DFT results

r²SCAN's bands fitted to HSE06's (with spin-orbit coupling) run on Mg2NbN3 in P21/c, no. 14, temperature: 600, bands: hse06, carriers: holes, doping: 19 finished: band gap used in the calculation (HSE06 with spin-orbit coupling) = 2.29 eV
r²SCAN's bands fitted to HSE06's (with spin-orbit coupling) run on Bi3SbTe6 in R-3m finished: band gap used in the calculation (HSE06 with spin-orbit coupling) = 0.12 eV
r²SCAN's bands fitted to HSE06's (with spin-orbit coupling) run on SrAlSiN3 in Cc, temperature: 600, bands: hse06, carriers: holes, doping: 19 finished: band gap used in the calculation (HSE06 with spin-orbit coupling) = 4.60 eV
r²SCAN's bands fitted to HSE06's (with spin-orbit coupling) run on ordered Mg2Ge0.5Si0.5 in R-3m, no. 166 finished: band gap used in the calculation (HSE06 with spin-orbit coupling) = 0.48 eV
r²SCAN's bands fitted to HSE06's (with spin-orbit coupling) run on YScSe3 in Pnma, no. 62, temperature: 600, bands: hse06, carriers: electrons, doping: 19 finished: band gap used in the calculation (HSE06 with spin-orbit coupling) = 2.02 eV
r²SCAN's bands fitted to HSE06's (with spin-orbit coupling) run on Ba2GeP2 in P21/c, no. 14 finished: band gap used in the calculation (HSE06 with spin-orbit coupling) = 0.94 eV
r²SCAN's bands fitted to HSE06's (with spin-orbit coupling) run on Ga2GeS in I-42d, no. 122 finished: band gap used in the calculation (HSE06 with spin-orbit coupling) = 1.63 eV
r²SCAN's bands fitted to HSE06's (with spin-orbit coupling) run on WFeSi in F-43m, no. 216 finished: band gap used in the calculation (HSE06 with spin-orbit coupling) = 0.59 eV
r²SCAN's bands fitted to HSE06's (with spin-orbit coupling) run on Mg2CdZn2Se5 in C2, temperature: 900, bands: hse06, carriers: electrons, doping: 19 finished: band gap used in the calculation (HSE06 with spin-orbit coupling) = 2.53 eV
r²SCAN's bands fitted to HSE06's (with spin-orbit coupling) run on In2Te2S in Imm2, no. 44 finished: band gap used in the calculation (HSE06 with spin-orbit coupling) = 1.63 eV
r²SCAN's bands fitted to HSE06's (with spin-orbit coupling) run on aluminium sulphide (Al2S3) in R-3c, no. 167 finished: band gap used in the calculation (HSE06 with spin-orbit coupling) = 3.39 eV
r²SCAN's bands fitted to HSE06's (with spin-orbit coupling) run on Cd5OS4 in I-4m2, no. 119 finished: band gap used in the calculation (HSE06 with spin-orbit coupling) = 1.70 eV
r²SCAN's bands fitted to HSE06's (with spin-orbit coupling) run on LiGeSbTe3 in P3m1 finished: band gap used in the calculation (HSE06 with spin-orbit coupling) = 0.63 eV
r²SCAN's bands fitted to HSE06's (with spin-orbit coupling) run on Cd5SeS4 in R3m finished: band gap used in the calculation (HSE06 with spin-orbit coupling) = 1.56 eV
r²SCAN's bands fitted to HSE06's (with spin-orbit coupling) run on MgCdGe2P4 in I-4 finished: band gap used in the calculation (HSE06 with spin-orbit coupling) = 2.14 eV
r²SCAN's bands fitted to HSE06's (with spin-orbit coupling) run on NaInS2 in R-3m, no. 166 finished: band gap used in the calculation (HSE06 with spin-orbit coupling) = 2.80 eV
r²SCAN's bands fitted to HSE06's (with spin-orbit coupling) run on hexagonal cadmium(II) sulfide finished: band gap used in the calculation (HSE06 with spin-orbit coupling) = 2.16 eV
r²SCAN's bands fitted to HSE06's (with spin-orbit coupling) run on ordered Hg0.5Zn0.5Te in P-4m2, no. 115 finished: band gap used in the calculation (HSE06 with spin-orbit coupling) = 0.67 eV
r²SCAN's bands fitted to HSE06's (with spin-orbit coupling) run on Mg2Ge2As3P in C2, no. 5 finished: band gap used in the calculation (HSE06 with spin-orbit coupling) = 1.77 eV
r²SCAN's bands fitted to HSE06's (with spin-orbit coupling) run on Cu2ZnSiTeSe3 in Cm, no. 8 finished: band gap used in the calculation (HSE06 with spin-orbit coupling) = 1.30 eV
r²SCAN's bands fitted to HSE06's (with spin-orbit coupling) run on AgCuInGaTe4 in I-4, no. 82 finished: band gap used in the calculation (HSE06 with spin-orbit coupling) = 0.85 eV
r²SCAN's bands fitted to HSE06's (with spin-orbit coupling) run on ZnGa2GeN4 in I-42m, no. 121 finished: band gap used in the calculation (HSE06 with spin-orbit coupling) = 3.00 eV
r²SCAN's bands fitted to HSE06's (with spin-orbit coupling) run on bismuth oxysulphide (Bi2O2S) in Pnnm, no. 58 finished: band gap used in the calculation (HSE06 with spin-orbit coupling) = 1.23 eV
r²SCAN's bands fitted to HSE06's (with spin-orbit coupling) run on Zn2SiO4-III in Pnma finished: band gap used in the calculation (HSE06 with spin-orbit coupling) = 4.66 eV